Relaxed structures from a DFT study of Hf(NMe2)4 adsorbed on fluorinated rutile GeO2(110), with 5.6 terminal F and 5.6 bridging F per nm²

They can include metastable forms and reference structures, such as a clean host or a free molecule. Learned potentials proposed many of the starting structures, and made any amorphous part.

A slab (C8F24Ge48H24HfN4O84), relaxed in r2SCAN+rVV10 with the first 78 atoms held:
193
Lattice="10.6193 0 0 3.3333 10.0826 0 0 0 37" pbc="T T F"
F 0.001 0 5
F 2.326 1.68 5
F 4.652 3.361 5
F 6.977 5.042 5
F 9.302 6.722 5
F 11.627 8.402 5
F 6.473 0.841 5.663
F 8.798 2.521 5.663
F 11.123 4.201 5.662
F 2.83 5.882 5.662
F 5.155 7.562 5.662
F 7.481 9.243 5.663
Ge 0 0.001 6.717
Ge 2.326 1.681 6.717
Ge 4.651 3.361 6.717
Ge 6.977 5.042 6.717
Ge 9.302 6.722 6.717
Ge 11.627 8.403 6.717
O 8.725 0.173 6.83
O 4.22 1.508 6.831
O 11.05 1.853 6.83
O 6.546 3.189 6.831
O 2.756 3.534 6.83
O 8.871 4.869 6.831
O 5.082 5.214 6.83
O 11.197 6.55 6.83
O 7.407 6.895 6.83
O 2.903 8.23 6.83
O 9.733 8.575 6.83
O 5.228 9.91 6.83
Ge 5.31 0.001 6.934
Ge 7.635 1.681 6.933
Ge 9.961 3.361 6.933
Ge 1.667 5.042 6.933
Ge 3.992 6.722 6.933
Ge 6.318 8.403 6.933
O 6.473 0.841 8.081
O 8.798 2.521 8.082
O 11.123 4.201 8.081
O 2.829 5.882 8.081
O 5.155 7.562 8.081
O 7.48 9.243 8.081
O 0.001 0 8.687
O 2.326 1.681 8.687
O 4.651 3.361 8.687
O 6.977 5.042 8.687
O 9.302 6.722 8.687
O 11.628 8.402 8.687
Ge 1.163 0.841 9.883
Ge 3.489 2.521 9.883
Ge 5.814 4.201 9.883
Ge 8.139 5.882 9.883
Ge 10.465 7.562 9.883
Ge 12.79 9.243 9.883
O 8.341 0.704 9.957
Ge 6.473 0.841 10.008
O 4.604 0.977 9.957
O 10.666 2.385 9.957
Ge 8.798 2.521 10.009
O 6.93 2.657 9.957
O 2.373 4.065 9.957
Ge 11.123 4.201 10.009
O 9.255 4.338 9.958
O 4.698 5.745 9.957
Ge 2.83 5.882 10.008
O 11.581 6.018 9.957
O 7.023 7.426 9.957
Ge 5.155 7.562 10.008
O 3.287 7.699 9.958
O 9.349 9.106 9.957
Ge 7.481 9.243 10.008
O 5.612 9.379 9.957
O 0 0.001 11.112
O 2.326 1.681 11.112
O 4.651 3.361 11.112
O 6.976 5.042 11.112
O 9.302 6.722 11.112
O 11.627 8.403 11.112
O 6.471 0.841 11.902
O 8.793 2.517 11.9
O 11.119 4.199 11.893
O 2.834 5.885 11.893
O 5.16 7.566 11.9
O 7.481 9.244 11.901
Ge -0.001 0.001 12.985
Ge 2.324 1.68 12.98
Ge 4.651 3.362 12.979
Ge 6.977 5.043 12.98
Ge 9.302 6.723 12.981
Ge 11.628 8.404 12.982
Ge 5.31 0.001 13.123
O 8.751 0.137 13.072
O 4.191 1.547 13.072
Ge 7.631 1.679 13.128
O 11.074 1.819 13.066
O 6.519 3.227 13.07
Ge 9.951 3.355 13.108
O 2.779 3.502 13.062
O 8.846 4.903 13.066
Ge 1.667 5.042 13.088
O 5.107 5.181 13.065
O 11.174 6.583 13.062
Ge 4 6.729 13.107
O 7.434 6.858 13.068
O 2.878 8.265 13.067
Ge 6.322 8.405 13.126
O 9.761 8.538 13.07
O 5.2 9.947 13.073
O 6.473 0.841 14.345
O 8.804 2.526 14.349
O 11.128 4.201 14.324
O 2.826 5.882 14.325
O 5.149 7.556 14.348
O 7.48 9.243 14.345
O 2.31 1.694 14.949
O 4.642 3.374 14.941
O 6.976 5.045 14.949
O 9.312 6.714 14.942
O 10.616 0.001 14.959
O 11.638 8.393 14.953
Ge 1.165 0.833 16.095
Ge 3.495 2.508 16.069
Ge 5.817 4.198 16.078
Ge 8.138 5.891 16.081
Ge 10.455 7.578 16.081
Ge 12.783 9.251 16.098
O 8.363 0.676 16.239
O 4.576 1.01 16.215
O 6.907 2.696 16.219
Ge 11.127 4.195 16.212
Ge 2.824 5.891 16.217
O 7.046 7.393 16.22
O 9.373 9.079 16.224
O 5.585 9.411 16.231
Ge 6.469 0.845 16.3
O 10.699 2.366 16.261
Ge 8.793 2.523 16.3
O 2.398 4.045 16.257
O 9.256 4.381 16.265
O 4.695 5.703 16.27
O 11.555 6.039 16.254
Ge 5.159 7.563 16.293
O 3.254 7.718 16.261
Ge 7.48 9.243 16.299
F -0.001 0.001 17.403
F 2.329 1.69 17.393
F 4.654 3.348 17.374
F 6.974 5.042 17.388
F 9.3 6.734 17.373
F 11.624 8.393 17.398
F 6.449 0.866 18.044
F 8.793 2.548 18.05
F 5.168 7.537 18.044
F 7.484 9.244 18.042
F 11.235 4.187 18.102
F 2.71 5.907 18.111
H 4.33 1.947 19.42
H 4.887 5.386 19.383
H 9.082 4.678 19.517
H 9.588 8.192 19.512
H 8.307 6.273 19.594
H 10.21 2.742 19.749
H 5.65 3.796 19.688
H 3.879 7.36 19.727
N 3.547 3.842 19.846
Hf 12.193 5.133 19.82
N 10.393 6.285 19.911
H 2.627 1.966 19.962
C 4.839 4.472 19.976
C 9.097 5.645 20.022
C 3.604 2.426 20.088
H 11.268 8.186 20.087
C 10.298 7.701 20.189
C 3.512 7.461 20.745
C 10.588 2.634 20.763
H 11.039 1.633 20.853
H 3.127 8.484 20.867
H 4.993 4.753 21.028
N 2.479 6.49 21.043
H 3.96 2.235 21.111
N 11.552 3.665 21.1
H 8.841 5.48 21.081
H 9.926 7.874 21.212
H 9.728 2.658 21.448
H 4.366 7.357 21.432
C 1.511 3.418 22.403
C 12.534 6.732 22.358
H 12.199 7.774 22.45
H 1.911 2.395 22.466
H 11.673 6.088 22.548
H 2.327 4.111 22.616
H 2.658 6.557 23.15
H 11.38 3.516 23.201

A slab (C8F24Ge48H24HfN4O84), relaxed in r2SCAN+rVV10 with the first 78 atoms held:
193
Lattice="10.6193 0 0 3.3333 10.0826 0 0 0 37" pbc="T T F"
F 0.001 0 5
F 2.326 1.68 5
F 4.652 3.361 5
F 6.977 5.042 5
F 9.302 6.722 5
F 11.627 8.402 5
F 6.473 0.841 5.663
F 8.798 2.521 5.663
F 11.123 4.201 5.662
F 2.83 5.882 5.662
F 5.155 7.562 5.662
F 7.481 9.243 5.663
Ge 0 0.001 6.717
Ge 2.326 1.681 6.717
Ge 4.651 3.361 6.717
Ge 6.977 5.042 6.717
Ge 9.302 6.722 6.717
Ge 11.627 8.403 6.717
O 8.725 0.173 6.83
O 4.22 1.508 6.831
O 11.05 1.853 6.83
O 6.546 3.189 6.831
O 2.756 3.534 6.83
O 8.871 4.869 6.831
O 5.082 5.214 6.83
O 11.197 6.55 6.83
O 7.407 6.895 6.83
O 2.903 8.23 6.83
O 9.733 8.575 6.83
O 5.228 9.91 6.83
Ge 5.31 0.001 6.934
Ge 7.635 1.681 6.933
Ge 9.961 3.361 6.933
Ge 1.667 5.042 6.933
Ge 3.992 6.722 6.933
Ge 6.318 8.403 6.933
O 6.473 0.841 8.081
O 8.798 2.521 8.082
O 11.123 4.201 8.081
O 2.829 5.882 8.081
O 5.155 7.562 8.081
O 7.48 9.243 8.081
O 0.001 0 8.687
O 2.326 1.681 8.687
O 4.651 3.361 8.687
O 6.977 5.042 8.687
O 9.302 6.722 8.687
O 11.628 8.402 8.687
Ge 1.163 0.841 9.883
Ge 3.489 2.521 9.883
Ge 5.814 4.201 9.883
Ge 8.139 5.882 9.883
Ge 10.465 7.562 9.883
Ge 12.79 9.243 9.883
O 8.341 0.704 9.957
Ge 6.473 0.841 10.008
O 4.604 0.977 9.957
O 10.666 2.385 9.957
Ge 8.798 2.521 10.009
O 6.93 2.657 9.957
O 2.373 4.065 9.957
Ge 11.123 4.201 10.009
O 9.255 4.338 9.958
O 4.698 5.745 9.957
Ge 2.83 5.882 10.008
O 11.581 6.018 9.957
O 7.023 7.426 9.957
Ge 5.155 7.562 10.008
O 3.287 7.699 9.958
O 9.349 9.106 9.957
Ge 7.481 9.243 10.008
O 5.612 9.379 9.957
O 0 0.001 11.112
O 2.326 1.681 11.112
O 4.651 3.361 11.112
O 6.976 5.042 11.112
O 9.302 6.722 11.112
O 11.627 8.403 11.112
O 6.468 0.837 11.894
O 8.799 2.522 11.891
O 11.127 4.205 11.896
O 2.831 5.882 11.899
O 5.155 7.562 11.899
O 7.478 9.241 11.898
Ge 0.001 0 12.981
Ge 2.325 1.68 12.981
Ge 4.651 3.361 12.981
Ge 6.976 5.042 12.981
Ge 9.302 6.722 12.982
Ge 11.627 8.402 12.982
O 8.749 0.139 13.057
O 4.193 1.543 13.061
Ge 7.63 1.677 13.098
O 11.075 1.819 13.057
O 6.522 3.223 13.057
Ge 9.967 3.365 13.102
O 2.781 3.497 13.061
O 8.846 4.904 13.059
Ge 1.671 5.044 13.122
O 5.109 5.177 13.062
O 11.17 6.585 13.063
Ge 3.994 6.723 13.121
O 7.435 6.857 13.062
O 2.875 8.268 13.062
Ge 6.316 8.401 13.123
O 9.758 8.538 13.062
O 5.201 9.947 13.061
Ge 8.637 10.078 13.118
O 6.475 0.841 14.328
O 8.797 2.521 14.314
O 11.118 4.198 14.335
O 2.829 5.883 14.337
O 5.156 7.562 14.338
O 7.483 9.241 14.339
O 10.617 0.005 14.937
O 2.318 1.682 14.938
O 4.655 3.356 14.931
O 6.982 5.04 14.939
O 9.303 6.718 14.944
O 11.623 8.407 14.938
Ge 1.165 0.834 16.078
Ge 3.486 2.522 16.068
Ge 5.808 4.208 16.069
Ge 8.136 5.887 16.08
Ge 10.466 7.561 16.079
Ge 12.795 9.237 16.07
O 8.368 0.68 16.22
O 4.584 1.013 16.213
O 10.67 2.344 16.229
Ge 8.794 2.521 16.21
O 6.912 2.696 16.206
O 2.396 4.028 16.202
O 9.223 4.358 16.237
O 4.723 5.709 16.211
O 11.551 6.049 16.217
O 7.051 7.393 16.217
O 3.262 7.732 16.21
O 9.381 9.079 16.228
O 5.589 9.414 16.214
Ge 6.469 0.842 16.261
Ge 11.128 4.198 16.282
Ge 2.829 5.881 16.292
Ge 5.155 7.562 16.296
Ge 7.479 9.243 16.299
F 0.001 0.004 17.37
F 2.32 1.683 17.372
F 4.648 3.353 17.354
F 6.981 5.038 17.377
F 9.303 6.717 17.382
F 11.636 8.408 17.368
F 6.497 0.894 18.028
F 8.739 2.506 18.05
F 11.134 4.167 18.025
F 2.826 5.875 18.029
F 5.153 7.559 18.031
F 7.495 9.258 18.037
H 4.814 4.567 19.378
H 4.22 2.106 19.507
H 13.157 8.943 19.503
H 8.437 4.876 19.668
H 10.969 8.142 19.702
H 10.17 5.156 19.833
H 6.405 5.079 19.93
H 10.242 0.5 19.974
Hf 7.881 2.049 20.041
N 6.084 2.992 20.012
H 9.62 9.244 19.958
N 8.187 0.046 20.126
C 5.608 4.356 20.104
C 12.915 9.741 20.216
H 5.373 1.015 20.253
C 5.011 2.049 20.266
C 9.298 4.707 20.321
C 10.629 9.002 20.293
N 9.513 3.295 20.539
H 11.598 3.351 20.592
H 5.179 4.561 21.099
C 10.752 3.03 21.214
H 13.201 9.372 21.215
H 4.553 2.223 21.252
H 9.123 5.239 21.269
H 10.577 8.669 21.343
H 10.864 1.969 21.435
N 7.831 2.148 22.206
H 10.814 3.587 22.163
H 7.041 4.089 22.212
H 8.627 0.26 22.61
C 7.476 3.364 22.895
C 8.449 1.21 23.106
H 8.355 3.819 23.379
H 9.405 1.595 23.497
H 6.749 3.156 23.692
H 7.805 1.039 23.98
